Computed values

DFT-PBEsol predicts that a substitutional Mg impurity at the Si site in Hf2Si (space group I4/mcm, tetragonal) (substitution level 1/8) has a density of states N(E) averaged over approximately E_F ± 0.4 eV of 0.594 states/eV per atom. DFT-r2SCAN predicts that a substitutional Cl impurity at the Se site in La2RhSe (space group R-3m, rhombohedral) (substitution level 1/7) has a lattice parameter along the a axis of 4.168 Å, a lattice parameter c of 22.17 Å, an average distance from the impurity site to the 6 nearest atoms of 3.213 Å and an atomic volume change ΔΩ/Ω_0 of 0.044 %. DFT-r2SCAN predicts that a CaLa2Te3(10-10) slab (space group P-3m1, trigonal) (11.7 Å thin film) has a surface energy γ of 1.0 J/m². HISS+SOC gives K2IrBr6 (space group Fm-3m, cubic) a theoretical VBM–CBM gap of 0.0 eV. DFT-PBEsol gives MoAl (space group Fd-3m) a theoretical VBM–CBM gap of 0.0 eV. r²SCAN+SOC gives Sc4Pt2CuZn (space group R-3m, rhombohedral) a density of states N(E) averaged over approximately E_F ± 0.2 eV of 0.544 states/eV per atom. DFT-r2SCAN gives a Tl2RuCl2Br4(110) slab (space group C2/m, monoclinic) (17.0 Å thin film) a surface energy γ of 0.1 J/m². DFT-r2SCAN predicts that a BaPdZn2(11-20) slab (space group R3m, rhombohedral) (4.4 Å thin film) has an average nearest-neighbor distance of 2.671 Å, a vertical distance between the film's topmost and bottommost nuclei of 2.841 Å and a min. internuclear distance of 2.457 Å. r²SCAN+D3(BJ) gives Bi substituting for As in NaAg2AsO4 (space group I-42m) (1 in 4) a theoretical largest eigenvalue gap in the neighborhood of the Fermi level of 0.382 eV and a theoretical E_gap (HOMO-LUMO) of 0.382 eV. HISS gives a Cd3S2Te(10-10) slab (space group P6_3mc, hexagonal) (3.7 Å thin film) (remark: doubtful: it includes the strain energy of another functional's geometry) a surface energy γ of 0.2 J/m². DFT-r2SCAN gives a neutral missing As atom (site 2 of 4) in Ga2AlAs3 (space group R3, rhombohedral) (48-atom cell, μ_i = μ_i(pure element)) a formation energy of 4.1 eV. r²SCAN+rVV10 gives a neutral missing Fe atom (site 1 of 2) in FeNi2 (space group P-62m, hexagonal) (27-atom simulation cell) a density of states N(E) averaged over approximately E_F ± 0.4 eV of 0.777 states/eV per atom, a near-E_F spin polarization of -65.50 %, a total magnetization of the cell of 35.74 μ_B and a largest atomic spin magnetic moment of 3.155 μ_B.